Simulation summary

Sn(NMe2)4 adsorbed on amorphous InGaZnO4 with 6.9 OH per nm² (coverage 0.86 per nm², reacted: SnC8H25N4 (with H from the surface, on Ga and O)) was studied in HSE06-D3//r²SCAN+rVV10 (remark: not checked against measurements; one small patch, and a learned potential made the glass; the surface is metastable, as it has a lower form; other products may be lower), where its reactive adsorption energy from the gas (negative if exothermic) equals -2.47 eV.

The reaction O-Si(nPr)(OMe)2* + H2O → O-Si(OH)(OMe)2* + C3H8 (co-reactant's ligand exchange; following O-H* + Si(nPr)(OMe)3 → O-Si(nPr)(OMe)2* + MeOH; the grafted Si is bonded to one O of the surface) on hydroxylated α-cristobalite SiO2(101) with 4.9 single silanols per nm² (A = 1.63 nm² per surface cell) was studied in r²SCAN+rVV10 (remark: this method missed its lab check on barriers; a higher saddle may lie on the way), where its activation barrier (from the adsorbed state) equals 2.31 eV, its transition-state energy (relative to the separated reactants) equals 1.67 eV and its reverse barrier (from the adsorbed products) equals 3.07 eV.